Computed values

formula & space group & method & result \\
\hline
ZrLi2GeSe4 & P2/m & r²SCAN & average net Bader charge per Li atom 0.91 e; average net Bader charge per Zr atom 2.03 e; average net Bader charge per Ge atom 0.80 e; average net Bader charge per Se atom -1.16 e \\
Al2FeTi & F-43m & r²SCAN & net spin moment 0.00 μB per atom \\